oxygen-doped InP (F-43m) with a dopant concentration of 3.1×10²⁰ atoms/cm³ (1.56% of the phosphorus replaced), non-SOC calculation, ordered array of charge-neutral dopants, undoped r2SCAN+rVV10 cell parameters by TASK on r2SCAN geometries (remark: not checked against measurements; its carriers are neither clearly free nor bound) → computed mean energy of the minority-spin impurity band in the gap (above the valence band edge) 1.68 eV, computed bottom of the minority-spin impurity band in the gap (above the valence band edge) 1.23 eV, computed top of the minority-spin impurity band in the gap (above the valence band edge) 1.80 eV, filling of the minority-spin impurity band in the gap 4 %, share on O of the minority-spin impurity band in the gap 6 %, share on O's neighbors of the minority-spin impurity band in the gap 39 %
the reaction MoF* + H* → Mo* + HF* on Mo/N-terminated β-Mo2N(001) by optB88-vdW//rev-vdW-DF2 (remark: this method puts whole depositions too far uphill) → reaction energy (each species adsorbed separately) 2.13 eV
surface reaction SiHBr(a) → SiBr(a) + H(a) on the Si termination of TiSi(210) (unit cell axes b < c < a) by r2SCAN+rVV10//rev-vdW-DF2 (remark: not checked against measurements) → reaction energy (each species adsorbed separately) 0.25 eV
gas-phase dissociation GaCl2(dmae) → GaCl(dmae) + Cl, dmae: 2-dimethylaminoethoxo by r2SCAN-D4//ωB97X-D3(BJ) (remark: not checked against measurements) → bond dissociation energy at 0 K 4.48 eV
COOH* fragmentation step giving CO* + OH* on an Ru(0001) slab by rev-vdW-DF2 → C-O distance in the transition state (breaking bond) 1.69 Å, magnitude of the transition state's imaginary frequency (rigid slab) 287 cm-1, net Bader charge on the adsorbate in the transition state -0.49 e, zero-point correction to the forward barrier -0.08 eV
ZrN (zirconium mononitride) in #225, vacancy-mediated migration of Al, on the N sublattice, in a pair with one N vacancy by PBEsol on r2SCAN geometries (remark: not checked against measurements; activation energies built on it missed their lab check) → migration barrier (in all three dimensions) 2.56 eV, top of the highest hop in which the guest moves (above the lowest guest-vacancy pair) 2.56 eV
clean ($\bar{1}$11)-oriented slab of monoclinic HfO$_{2}$, etch step *Hf + *OH + HCl(g) → *Hf-Cl + H2O(g) (HCl turning OH into H2O; once the site has reacted with 1 HCl), in-plane supercell area: 1.31 nm2 by r2SCAN+rVV10 → Hf-Cl distance at the transition state (a bond that the reaction forms) 2.82 Å, O-H distance at the transition state (a bond that the reaction forms) 1.60 Å, Cl-H distance at the transition state (a bond that the reaction breaks) 1.36 Å, O-Hf distance at the transition state (a bond that the reaction breaks, shorter of two) 2.19 Å, O-Hf distance at the transition state (a bond that the reaction breaks, longer of two) 2.26 Å, lower bound on the transition state's imaginary frequency 114 cm-1
aqueous Si(OSiH$_{3}$)$_{3}$-OSiH$_{3}$ + OH⁻ reaction (Si–O cleavage, SiO$_{2}$ cluster model), 3 additional explicit water molecules, 1 M etchant, associative mechanism by r2SCAN-D4/SMD//B3LYP-D4 (remark: this method missed its lab check) → Gibbs energy of the reactant complex relative to the separated reactants (25 °C) 39.4 kJ/mol, Gibbs energy of the first transition state relative to the separated reactants (Si-O forms, 25 °C) 52.7 kJ/mol, Gibbs energy of the intermediate relative to the separated reactants (adduct, 25 °C) 5.1 kJ/mol, Gibbs energy of the second transition state relative to the separated reactants (Si-O breaks, 25 °C) 29.1 kJ/mol, Gibbs energy of the product complex relative to the separated reactants (25 °C) -13.1 kJ/mol
gas-phase dissociative ionization e⁻ + AlMe(PH3) → AlMe + PH3⁺ + 2 e⁻ by ωB97M-V//ωB97X-D3(BJ) (remark: not checked against measurements) → thermochemical threshold energy at 0 K 9.93 eV
individual H$_{2}$ molecule on an unsupported graphene monolayer containing a single-ring six-vacancy cluster with 6 N_C substitutions on its rim by RPBE-D3(0) on r2SCAN+rVV10 geometries (remark: r2SCAN+rVV10 missed its lab check on the few such cases measured; the molecule can also react with the sheet) → adsorption energy (in its physisorption well, negative if bound) -0.100 eV
ScAl$_{7}$N$_{8}$ in #8, point defect Mg$_{Sc}$, ordered alloy by DD-RSH-CAM (remark: a lower state may be missing; a further charge may be stable; this method missed its lab check) → highest stable charge 1 e, lowest stable charge -1 e
reaction HCl* → Cl* + H* on Si-terminated C54-TiSi2(111) precovered with 10.3 Cl per nm², periodic surface cell of 1.36 square nanometres by r2SCAN+rVV10//rev-vdW-DF2 (remark: not checked against measurements; the surface itself rearranges; the layer rearranges into a lower form than its reference; an adsorbed state may be short-lived; the layer has a lower arrangement that the search missed; may include a further rebuilding of the surface) → reaction energy (each species adsorbed separately) -0.87 eV
substitutional H on an O site (H_O) in amorphous InGaZnO$_{4}$ quenched at 270 K/ps, mean over 5 sites with 1 In + 1 Ga + 2 Zn around the site, Fermi level at the conduction band minimum, against ½O2 and ½H2 by HSE06 (remark: a learned potential made the glass; not checked against measurements; some of its traps are shallow in r2SCAN, and may ionise in a larger cell) → formation energy (charge -1) 4.48 eV
thermal atomic layer deposition of Rh on Rh(111) from RhF$_{6}$ and HCHO, with RhF$_{6}$ dosed first, doses: 10 Pa for 2 s then 100 Pa for 10 s, with 5 s purges by a mean-field microkinetic model on r2SCAN+rVV10//rev-vdW-DF2 (worse than guessing on published processes) (remark: this model missed its lab check; saturation is unsure, as dense layers rebuild the surface; the slab's lower magnetic state isn't used; self-limited growth; the outcome rests on a by-product's vapour pressure, which is very unsure) → net Rh growth per cycle (200 °C) 0.50 atoms/nm²
θ-TaN in P-6m2, Zr on Ta's site by PBEsol (remark: not checked against measurements) → lowest principal value of the elastic dipole (positive if it expands the crystal) 5.4 eV, middle principal value of the elastic dipole (positive if it expands the crystal) 6.6 eV, highest principal value of the elastic dipole (positive if it expands the crystal) 6.6 eV
diamond-cubic Ge in Fd-3m, interstitial O, at the measured lattice, charge 0, C1 but nearly C2 symmetry, local vibrational mode: the 2nd highest of 2 by HSE06 → harmonic wavenumber (64-site cell, one k-point) 427 cm-1